First-principles data

According to DFT-PBEsol, Sn<sub>2</sub>Ta (P6<sub>4</sub>22) has a formation energy of -0.01 eV/atom.
According to TM, CdZnZr<sub>4</sub> (P4/nmm) (remark: doubtful: it includes the strain energy of another functional's geometry) has a formation energy of -0.14 eV/atom.
At the DFT-HSE06 level, RhTlCs<sub>2</sub>F<sub>6</sub> (Fm-3m) shows a formation energy of -2.35 eV/atom.
At the WC level, LiLaF<sub>4</sub> (P4/mmm) shows a formation energy of -3.63 eV/atom.
According to DFT-PBEsol, Ga<sub>2</sub>CdZnBa (Imm2) has a formation energy of -0.35 eV/atom.
According to SevenNet-l3i5 (machine-learned potential), MgCa<sub>3</sub>Ge<sub>4</sub>O<sub>12</sub> (Pm) has a formation energy of -2.16 eV/atom.
At the DFT-r2SCAN level, Nb4Co3Ni3Ga2 (Pm) shows a formation energy of -0.24 eV/atom.
At the PET-OMat-S (machine-learned potential) level, CoRuMo (P6<sub>3</sub>/mmc) shows a formation energy of -0.03 eV/atom.